r2SCAN on HSE06 geometries predicts that the Al-K pair (Al_Si–K_i) in α-quartz O2Si (charge +1, spin 1/2, about C1 symmetry, nucleus: K with 8 O at 2.42 to 3.09 Å, part of the defect, 3.24 Å from the atom with the most spin) (remark: HSE06, which gave the structure, may spread the hole too far) has a ³⁹K quadrupole coupling χ = eQV_zz/h of -5.97 MHz and a Voronoi atomic spin population ρ of -0.001 electrons.

r²SCAN predicts that Pd at the Σ5 (001) twist grain boundary in bcc Mo (one solute atom per 0.99 nm²) (remark: this method missed its lab check) has a solute binding energy at the most stable site relative to a substitutional site in bulk Mo, negative if bound of -1.28 eV.

HSE gives Ir on Si's site in β-Si3N4 [P63/m] (charge 0, spin 1/2, about Cs symmetry, nucleus: N with 2 Si at 1.69 to 1.71 Å and 1 Ir at 1.97 Å, 1.97 Å from the atom with the most spin, mean of 2 alike) a ¹⁴N isotropic hyperfine coupling constant of 4.72 MHz, an axial part b of the ¹⁴N hyperfine interaction (A∥ = a_iso + 2b) of 5.11 MHz, a CQ(¹⁴N) of -2.72 MHz, a nuclear quadrupole coupling asymmetry η of 0.80, a Voronoi atomic spin population ρ of 0.093 electrons and an integrated s spin density inside the atomic PAW sphere of 0.002 electrons.

r²SCAN gives a nitrogen dangling bond with three Ga neighbours plus an added H atom, near the interface of a HfO2 on GaN(0001) stack (1.2 Å into the GaN from interface 2, the N face, (000-1), of GaN against HfO2) (remark: one site in one model; a lower structure may be missing; not checked against measurements) a passivation energy referenced to molecular H2 (negative = exothermic, EF at mid-gap of GaN) of -1.30 eV.

HSE gives the Si-H pair (Si_Hf–H_i) in monoclinic HfO2 [P21/c] (net spin 1 μB at charge 0 and 0 μB at charge -1) (remark: one charge is never the lowest (negative U); one vibration describes it poorly; the host also self-traps holes; such barriers missed their lab check, and real ones can be far lower) a Marcus barrier height for hole trapping at the defect with charge -1 of 0.00 eV.

r2SCAN+rVV10 gives the reaction Ta-N + CH3OH → Ta-OCH3 + H-N of one molecule with one Ta-N bond in amorphous Ta3N5 (at one 1.98 Å bond picked for a low transition state, with the attacked Ta bonded to 5 N, and the leaving N to 3 Ta at angles of 95° and 159° to the bond) (remark: a learned potential made the glass; other bonds change too) a ZPVE contribution to the reactant-complex energy (w.r.t. the infinitely separated molecule and glass) of 0.10 eV.

RPBE gives S at the coincidence interface of Ru(0001) with N-terminated WC-type TaN(0001) (one solute atom per 1.01 nm², matched at 16:13 surface cells, rotated by 13.9°, TaN strained by 2.2% and 2.2%) (remark: not checked against measurements; an idealized interface, with no sites tried inside the TaN) a solute binding energy at the most stable site relative to a substitutional site in bulk Ru, negative if bound of -1.97 eV.

r²SCAN predicts that an Al2O3 monolayer (α-In2Se3 prototype) (in a form with sixfold metals and the middle anion centred (AbCaB), on the polar form's lattice) (remark: not checked against measurements) has a ΔE relative to the polar phase of 49.75 meV per 5-atom cell.

GGA-PBEsol predicts that the band of the symmetric C-H stretch of CH3 bonded to N (2 modes per cell) at the reacting site after the step Si-H* + Hf(NEtMe)4 → Si-Hf(NEtMe)3* + HNEtMe on hydrogen-covered (100) face of Si0.5Ge0.5 (2×1 phase, one H bound to each dimer atom) (1.2 nm² cell) (remark: not checked against measurements; one random arrangement of the alloy; the product may have lower forms; rough, from few k-points) has an IR intensity per cell summed over both in-plane directions of 61 km/mol.

HSE06-D3(BJ) on r2SCAN+rVV10 geometries predicts that a stack of two α-In2Se3-type Al2Te3 quintuple layers in the AcBbA BcCaB configuration with their tetrahedrally coordinated sides toward the van der Waals gap (sites lettered from the bottom, anions in capitals) (remark: not checked against measurements) has a dipole potential step (upper vacuum relative to lower vacuum) of -13.6 mV.

HSE06 on r2SCAN geometries gives heavily doped InGaZnO4 (R3m) in which 1.4×10²¹ tellurium atoms per cm³ replace 11.1% of the gallium atoms (crystal with Ga and Zn in separate layers, periodic array of neutral dopants, at the undoped r2SCAN lattice, site symmetry m, no spin-orbit coupling) (remark: not checked against measurements; another form is close in energy, and other methods may prefer it) a calculated mean position of the lowest impurity band in the majority spin channel within the gap above E_VBM of 0.62 eV, a calculated bottom of the lowest in-gap impurity band (majority spin) above the VBM of 0.36 eV, a calculated upper edge of the lowest majority-spin in-gap impurity band above the VBM of 0.68 eV, an occupation of the lowest in-gap majority-spin impurity band of 100 %, a share on Te of the lowest majority-spin impurity band in the gap of 22 % and a share on Te's neighbours of the lowest majority-spin impurity band in the gap of 55 %.

PBE0-D3(BJ)//ωB97X-D3(BJ) predicts that the gas-phase dissociative electron attachment e⁻ + S(NEtMe)2 → S(NEtMe) + NEtMe⁻ (remark: not checked against measurements) has a thermochemical onset at 0 K of 1.42 eV.

LAK ΔSCF on r2SCAN geometries predicts that an O atom (neighbours Zn at 1.91 Å (which has 3 O), Zn at 1.97 Å (4 O), Zn at 2.02 Å (4 O), Zn at 2.03 Å (4 O); 2.91 Å from the defect) at an O vacancy holding one H (charge +1; as H on metal; the missing O was bonded to 1 In and 3 Zn; nearest metals Zn at 1.8 Å, Zn at 2.0 Å, In at 2.4 Å, Zn at 2.5 Å and Zn at 3.0 Å) in amorphous indium zinc oxide with an atomic In:Zn ratio of 1:3 (remark: not checked against measurements; a learned potential made the glass; without the cell's charged background, about 0.2 eV higher per unit of positive charge) has a core-electron binding energy shift ΔCEBE of O 1s from the O mean in the defect-free film of 0.28 eV.

rev-vdW-DF2 gives an ordered monolayer of the thiol C4H10S (R-SH → RS* + ½ H2, R = butyl) on pristine TiC(100) (5.36 molecules per nm², 1 per cell) (remark: this kind of calculation missed its lab check; such tilts were far too large) a chain tilt angle from the surface normal of 24 degrees.

LAK on r2SCAN geometries predicts that an O atom (bonded to 3 In and 1 Ga; to 2 In and 1 Ga without the defect; 2.71 Å from the defect) at an O vacancy with one H 2.6 Å away (charge -1; as H on metal; the missing O was bonded to 3 In and 1 Ga; the metals nearest to the vacant site are In at 1.7 Å, Ga at 2.2 Å, In at 2.2 Å, Ga at 2.5 Å and Ga at 3.5 Å) in amorphous indium gallium oxide with an atomic In:Ga ratio of 2:1 (remark: such values missed their lab check; a learned potential made the glass; metals trap two of the electrons, and in HSE06 such forms are almost never as stable as charge +1; the sign means little, as η is near 1) has a ¹⁷O C_Q of -1.90 MHz.

harmonic transition-state theory on optB88-vdW//rev-vdW-DF2 gives the reaction H2* → 2 H* on Ru/Si-terminated CsCl-type RuSi(110) precovered with 6.2 P per nm² (0.97 nm² cell) (remark: the same calculation in rev-vdW-DF2 missed its lab check on clean surfaces' barriers) a log10 of the forward rate coefficient in s⁻¹ at 200 °C of 2.7, a log10 of the forward rate coefficient in s⁻¹ at 300 °C of 4.1, a log10 of the forward rate coefficient in s⁻¹ at 400 °C of 5.1, a log10 of the reverse rate coefficient in s⁻¹ per surface site at 300 °C, for unit coverages of the reacting species of 7.4 and a log10 γ at 300 °C, γ = reaction probability per gas-surface collision of -7.4.

rev-vdW-DF2 gives an ordered monolayer of the alkene C10H20 (C-H* + R-CH=CH2 → C-CH2CH2R*, R = octyl) on fully H-terminated diamond (111), i.e. one H atop each top-layer C (5.21 molecules per nm², 2 per cell) (remark: this kind of calculation missed its lab check; such changes were mostly too negative) a coating-induced work function change Δφ from the vacuum level shift under flat-band conditions of -0.43 eV.

PBEsol at r2SCAN's lattice gives the Ca-Si pair (Ca_Y–Si_Y) in bixbyite O3Y2 (charge +1, C1 symmetry, local vibrational mode: the 2nd highest of 4, mainly a stretch of O-Si) (remark: its lab check passed, but had no case like this) a mode frequency (harmonic) of 736 cm^-1.

a mean-field microkinetic model on rev-vdW-DF2 (worse than guessing on published processes) predicts that Pt growth on Pt(111) by thermal ALD, half-cycle A: Pt(CH3)2(CO)2, half-cycle B: (CH3)3CNH2 (doses: 10 Pa for 2 s then 100 Pa for 10 s, with 5 s purges) (remark: this model missed its lab check; the model has no sink for the precursor's carbon, so any that stays limits growth; by-products leave only because the model's crowding weakens their binding; unlimited, CVD-like growth from an endless supply of gas, with solid C favoured; not yet steady) has a net Pt gain per ALD cycle at a substrate temperature of 400 °C of 660 atoms/nm².

r²SCAN predicts that interstitial B at the coincidence interface of Al3Sc(111) with Si-terminated 3C-SiC(111) (most stable site, one solute atom per 1.16 nm², matched at 4:13 surface cells, rotated by 13.9°, SiC strained by 4.1% and 4.1%) (remark: an idealized interface, with no sites tried inside the SiC) has a distance from the B solute to the nearest Si atom of 2.00 Å, a distance from the B solute to the nearest Al atom of 2.04 Å, a distance from the B solute to the nearest Sc atom of 2.72 Å, a net atomic charge of the B solute (Bader) of -2.81 e and a B solute Voronoi volume of 12.5 Å3.

r2SCAN on r2SCAN+rVV10 geometries predicts that an F atom (bonded to Cl) of intact adsorbed ClF3 on hydroxylated anatase TiO2(001) at a terminal OH coverage of 4.7 nm⁻² (coverage 0.78 per nm²) (remark: the real surface's full reconstruction is left out; partly dissociated, with a bond stretched by over 18%; less sure, as electrons probably drifted into a level that the hole pulls down) has a Bader charge on F in the core-hole state, including the charge of the hole of 0.06 e and a number of electrons gained by the adsorbate on core-hole formation from Bader analysis, which overestimates the charge transfer of 0.42.

r²SCAN gives Ag diffusion by exchange with a vacancy in AlCTa2 [P63/mmc] (on Al's site, paired with a vacancy of Al) (remark: not checked against measurements) a binding energy of the solute–vacancy pair (positive values mean binding) of -0.13 eV.

HSE predicts that the S-Sn pair (S_Si–Sn_Si) in diamond cubic Si [Fd-3m] (in its lowest form at each charge) has a lowest eigenvalue of the elastic dipole tensor in charge state +2, with the Fermi level at the VBM (positive for lattice expansion) of 6.7 eV, an elastic dipole tensor, middle principal component, q = +2, EF at VBM, positive if the defect expands the lattice of 7.0 eV and a largest principal value of the elastic dipole tensor in charge state +2 with the Fermi level at the VBM (positive for lattice expansion) of 7.0 eV.

PBEsol on r2SCAN geometries gives Au migration by the interstitial mechanism in ZrSi2 [Cmcm] (axes c < a < b) (remark: not checked against measurements) a diffusion barrier along [100] of 1.54 eV, an activation energy for migration within the (010) plane of 1.72 eV, an upper bound on the 3D migration barrier of 3.87 eV and a highest saddle-point energy along the Au diffusion path relative to bulk Au of 3.46 eV.

RPBE//rev-vdW-DF2 predicts that Ir(C2H4)2(acac) adsorbed on Ir(211) precovered with 4.4 Al per nm² (1.82 nm² cell, acac: acetylacetonate) (remark: the same calculation in rev-vdW-DF2 missed its lab check on clean surfaces; an adsorbed state may be short-lived) has an E_ads (negative if bound) of -0.95 eV.

rev-vdW-DF2 predicts that bond scission in AlH(CH3)2* to give AlH(CH3)* and CH3* on Al-terminated RuAl(100) with a pre-existing Cl adlayer of 5.6 atoms per nm² (1.07 nm² cell) (remark: this method puts whole depositions too far uphill; the search may have missed a lower arrangement of the layer) has a reaction energy for separately adsorbed reactants and products of 0.10 eV.

HSE06 on r2SCAN+rVV10 geometries predicts that polar orthorhombic HfO2 (space group Pca2_1) with 6.25% of the cations replaced by Si and 6.25% by Ce (stress-free, one quasi-random Hf28Si2Ce2O64 cell) (remark: not checked against measurements) has a calculated bandgap energy (counting any defect levels) of 4.2 eV.

PBEsol ΔSCF on r2SCAN+rVV10 geometries gives a C atom (in C5HF6O2; bonded to 3 F and C; C-F 1.31 to 1.47 Å, C-C 1.50 Å) of reacted hexafluoroacetylacetone (enol) (split into C5HF6O2 (on Ga and N) and H (on N)) on clean GaN(10-10) surface (coverage 1.01 per nm²) (remark: not checked against measurements; other products may be lower; less sure, as electrons probably drifted into a level that the hole pulls down) a C 1s core-level shift (CLS) referenced to C in gas-phase hfacH bound to 3 F and C with bond lengths to heavy atoms of 1.34, 1.34, 1.34 and 1.52 Å of -1.74 eV.

harmonic transition-state theory on RPBE//rev-vdW-DF2 predicts that the HfSi(210) surface reaction SiClF3* → SiClF2* + F* (Si-terminated slab, cell edges b < c < a) (remark: DFT didn't follow the whole path; the reactant is unbound in this method, so this means little) has a log10 of the forward rate coefficient in s⁻¹ at 200 °C of 7.6, a log10 of the forward rate coefficient in s⁻¹ at 300 °C of 8.3 and a log10 of the forward rate coefficient in s⁻¹ at 400 °C of 8.9.

ωB97M-V//r2SCAN+rVV10 predicts that the reaction Si(SiH3)4(g) + H* → Si(SiH3)3* + SiH4(g) (exchange with a surface group; the two bonds swap partners) at a surface Ge atom on H-covered Ge(110) (1.36 nm² cell) (remark: not checked against measurements) has an E_ads before reaction (negative = bound) of -0.45 eV and a reaction energy from separated reactants to separated products of -0.56 eV.

r2SCAN+rVV10 gives the band of the C-C stretch of CH3 bonded to C (mixed with the rock of CH3 bonded to C; skeletal bend at C bonded to three C and N; the highest in wavenumber of 3 such; 2 modes per cell) at the reacting site before the step O-H* + O-SiH2(NHtBu)* → (O)2SiH2* + tBuNH2 (earlier: SiH2(NHtBu)2 binds at O-H and loses NHtBu as tBuNH2) on amorphous InGaZnO4 with a surface OH density of 6.9 nm⁻² (1.2 nm² cell) (remark: not checked against measurements; one small patch, and a learned potential made the glass) an integrated IR absorption intensity per cell, polarised along the surface normal of 22 km/mol.

ωB97M-V//ωB97X-D3(BJ) gives isolated BH2(NiPr2)⁺ dissociating to BH2 and NiPr2⁺ in a rearranged form (remark: not checked against measurements) a reaction energy for dissociation at 0 K of 1.61 eV.